1. hydroxylated monoclinic HfO2(001), with 7.6 bridging OH per nm², surface Hf atom (bonded to 6 O, and to Cl of the adsorbate; 1.1 Å below the adsorbate-free surface's top heavy atom) beside the adsorbed product of the step O-H* + HfCl4 → O-HfCl3* + HCl, coverage 0.95 per nm²: HSE06 ΔSCF on r²SCAN+rVV10 geometries (remark: its lab check passed, but had no case like this; the product may have lower forms; less sure for a transition metal in a compound) Hf 4f7/2 binding energy shift relative to the substrate peak -0.03 eV